Simulation summary

| Compound | System | Method | Remark | Core-level W 4f7/2 binding energy (from the Fermi level, calibrated to one measured line) [eV] | Core-level W 4f7/2 binding-energy shift (relative to the substrate's own line) [eV] |
|---|---|---|---|---|---|
| clean W(110) | surface W atom (bonded to 10 W, and to Cl of the adsorbate; level with the adsorbate-free surface's top heavy atom; one of 4 alike) beside intact adsorbed Si2Cl6, adsorbed at an areal density of 0.88/nm² | PBEsol ΔSCF on r2SCAN+rVV10 geometries | its lab check passed, but had no case like this; at best metastable, as a reacted form is lower | 31.24 | -0.15 |